First-principles data

Task: estimate the rev-vdW-DF2 result for 6 In atoms clustered on an α-cristobalite SiO2(101) surface having 4.9 single surface hydroxyls (one OH per Si) per nm² (prior to any reaction with the substrate) (remark: the same calculation in r2SCAN+rVV10 missed its lab check; the flat form isn't level).
Answer: energy of the heaped or upright form less the flat-lying form -0.15 eV

Q: What does RPBE give for Cu_2/NH-TiN(111) (full NH layer on the next N sites) (prior to any reaction with the substrate) (remark: the same calculation in r2SCAN+rVV10 missed its lab check; an idealized termination)?
A: The energy of the heaped or upright form less the flat-lying form is -0.59 eV.

Q: What does r2SCAN+rVV10 give for Al_3 supported on CH3-passivated Si(111), every top-layer Si atom capped by a single CH3 (prior to any reaction with the substrate) (remark: this method missed its lab check)?
A: The energy of the heaped or upright form less the flat-lying form is -0.02 eV.

Q: What does r2SCAN+rVV10 give for a 3-atom Ta cluster on monolayer MoS2 (unreacted with the surface) (remark: this method missed its lab check; rests on an intact structure that is metastable against reacting with the surface)?
A: The energy of the heaped or upright form less the flat-lying form is 1.71 eV.